Compound	Case	Theory	Remark	Result
amorphous BN with sp² bonding	reaction B-N + H2S → B-SH + H-N of one molecule with one B-N bond, at one 1.46 Å bond picked as typical, with the attacked B bonded to 3 N, and the leaving N to 3 B at angles of 121° and 129° to the bond	transition-state theory on r²SCAN+rVV10	not checked against measurements; the glass is a bond-switching model; no tunnelling or back reaction	log10 of the prefactor in s⁻¹ (including the zero-point term, 900 °C) 12.1
amorphous-phase GeSe	reaction Ge-Ge + H2O → Ge-OH + H-Ge of one molecule with one Ge-Ge bond, at one 2.47 Å bond picked as typical, with the attacked Ge bonded to 2 Se and 2 Ge, and the leaving Ge to 2 Se and 2 Ge at angles of 91°, 102° and 151° to the bond	transition-state theory on r²SCAN+rVV10	not checked against measurements; a learned potential made the glass; no tunnelling or back reaction	log10 of the prefactor in s⁻¹ (including the zero-point term, 900 °C) 12.7
silicon-rich amorphous SiN:H containing 13 at.% hydrogen (modeled as Si52N56H16)	reaction Si-N + HCl → Si-Cl + H-N of one molecule with one Si-N bond, at one 1.71 Å bond picked as typical, with the attacked Si bonded to 4 N, and the leaving N to 3 Si at angles of 105° and 117° to the bond	transition-state theory on r²SCAN+rVV10	not checked against measurements; the glass is a bond-switching model; the attacked bond doesn't fully break; no tunnelling or back reaction	log10 of the prefactor in s⁻¹ (including the zero-point term, 25 °C) 13.1; log10 of the rate constant in s⁻¹ (once the molecule is beside the bond, 400 °C) -4.8; log10 of the rate per bond in s⁻¹ (in equilibrium with the gas at 1 bar, 400 °C) -11.8; log10 of the prefactor in s⁻¹ (including the zero-point term, 400 °C) 12.6; log10 of the rate constant in s⁻¹ (once the molecule is beside the bond, 900 °C) 2.5; log10 of the rate per bond in s⁻¹ (in equilibrium with the gas at 1 bar, 900 °C) -4.5
amorphous-phase Hf2Si2O5N2	reaction Si-O + HBr → Si-Br + H-O of one molecule with one Si-O bond, at one 1.61 Å bond picked for a low transition state, with the attacked Si bonded to 3 O and 1 N, and the leaving O to 2 Si at an angle of 176° to the bond	transition-state theory on r²SCAN+rVV10	not checked against measurements; a learned potential made the glass; other bonds change too; includes the molecule's move from another atom, where it may react more easily; the attacked bond doesn't fully break; no tunnelling or back reaction	log10 of the prefactor in s⁻¹ (including the zero-point term, 25 °C) 13.6; log10 of the prefactor in s⁻¹ (including the zero-point term, 400 °C) 13.1; log10 of the prefactor in s⁻¹ (including the zero-point term, 900 °C) 12.9
hydrogenated amorphous silicon carbide (SiC:H) with 42% H (modelled as Si40C44H60)	reaction Si-H + CH3OH → Si-OCH3 + H2 of one molecule with one Si-H bond, at one 1.48 Å bond picked as typical, with the attacked Si bonded to 1 H, 1 C and 2 Si, and the leaving H to 1 Si	transition-state theory on r²SCAN+rVV10	not checked against measurements; the glass is a bond-switching model; no tunnelling or back reaction	log10 of the prefactor in s⁻¹ (including the zero-point term, 25 °C) 15.3; log10 of the rate constant in s⁻¹ (once the molecule is beside the bond, 400 °C) -4.9; log10 of the rate per bond in s⁻¹ (in equilibrium with the gas at 1 bar, 400 °C) -15.2; log10 of the prefactor in s⁻¹ (including the zero-point term, 400 °C) 13.8; log10 of the rate constant in s⁻¹ (once the molecule is beside the bond, 900 °C) 2.7; log10 of the rate per bond in s⁻¹ (in equilibrium with the gas at 1 bar, 900 °C) -6.9
amorphous-phase InGaZnO4	reaction Zn-O + H2 → Zn-H + H-O of one molecule with one Zn-O bond, at one 2.05 Å bond picked for a low transition state, with the attacked Zn bonded to 4 O, and the leaving O to 2 Ga and 2 Zn at angles of 99°, 113° and 126° to the bond	transition-state theory on r²SCAN+rVV10	not checked against measurements; a learned potential made the glass; other bonds change too; reducing the cations instead may be far more favourable; no tunnelling or back reaction	log10 of the prefactor in s⁻¹ (including the zero-point term, 25 °C) 12.5; log10 of the prefactor in s⁻¹ (including the zero-point term, 400 °C) 12.2; log10 of the prefactor in s⁻¹ (including the zero-point term, 900 °C) 12.0
fluorosilicate glass (SiOF) with 7% F (modelled as Si36F8O68)	reaction Si-F + H2S → Si-SH + HF of one molecule with one Si-F bond, at one 1.58 Å bond picked as typical, with the attacked Si bonded to F at 1.58, O at 1.60, O at 1.60 and O at 1.62 Å, and the leaving F to 1 Si	transition-state theory on r²SCAN+rVV10	not checked against measurements; the glass is a bond-switching model; no tunnelling or back reaction	log10 of the prefactor in s⁻¹ (including the zero-point term, 900 °C) 11.5
amorphous Si28B6P4O75 (BPSG, 3 B : 2 P : 14 Si)	reaction Si-O + HCl → Si-Cl + H-O of one molecule with one Si-O bond, at one 1.61 Å bond picked as typical, with the attacked Si bonded to 4 O, and the leaving O to 2 Si at an angle of 147° to the bond	transition-state theory on r²SCAN+rVV10	not checked against measurements; the glass is a bond-switching model; the highest of 2 saddles; rough, as the saddle's unstable mode wasn't resolved; no tunnelling or back reaction	log10 of the prefactor in s⁻¹ (including the zero-point term, 25 °C) 10.7; log10 of the rate constant in s⁻¹ (once the molecule is beside the bond, 400 °C) -3.1; log10 of the rate per bond in s⁻¹ (in equilibrium with the gas at 1 bar, 400 °C) -7.3; log10 of the prefactor in s⁻¹ (including the zero-point term, 400 °C) 11.3; log10 of the rate constant in s⁻¹ (once the molecule is beside the bond, 900 °C) 3.2; log10 of the rate per bond in s⁻¹ (in equilibrium with the gas at 1 bar, 900 °C) -2.0